HISS run on rhombohedral InGa3BP5(11-20) slab [R3m], 7.6 Å thick finished: computed minimum vertical band gap = 2.191 eV
HSE run on V2WSi2, (100) film, about 10 Å thick (on the ordered crystal's own axes), with Nb for the outermost V finished: N(E) within ~0.2 eV of E_F = 0.411 states/eV per atom
optB88-vdW run on θ-TaN [P-6m2], As substituting for Ta, 1 in 18 finished: N(E) within ~0.4 eV of E_F = 0.106 states/eV per atom
r²SCAN run on tetragonal YCo2Si2(100) slab [I4/mmm], 5.7 Å thick finished: electron work function = 4.2 eV
PET-OMat-S (machine-learned potential) run on Fe2PdAl2B2 [Cmmm] finished: enthalpy of formation = -0.5 eV per atom
MS1 run on monoclinic ordered Sn0.5Ge0.5TeS [C2] finished: volume per atom = 34 Å^3/atom
GW (G₀W₀@r2SCAN) run on monoclinic ordered Cs0.6Li0.4Br [Cm] finished: computed largest energy gap near the Fermi level = 6.699 eV, computed gap between the highest occupied and lowest unoccupied levels = 6.699 eV
HSE run on tetragonal La2Y2O [P4/mmm], neutral point defect Y_i, cell size N_atoms = 30 finished: N(E) within ~0.4 eV of E_F = 0.752 states/eV per atom
r²SCAN run on V3Mo, (100)-oriented film, ~9 Å slab cut parallel to {100} of the cubic parent structure, with Nb occupying the outermost V sites finished: electron work function = 4.2 eV
vdW-DF-C09 run on Cr2AgSe4 [I41/amd], Pd substituting for Ag, 1 in 4 finished: N(E) within ~0.4 eV of E_F = 0.426 states/eV per atom, spin polarization around the Fermi energy = 51.55 %, net spin magnetisation per cell = 20.68 μB, max. atomic spin moment m_s = 2.772 μB
MACE-MPA-0 (machine-learned potential) run on hexagonal Ni6TiSi4 [P-6m2] finished: bulk modulus = 165 GPa
r2SCAN+D4 run on tetragonal AgHg2BSe4(100) slab [I-4], 8.6 Å thick finished: ionization potential (IP) = 5.1 eV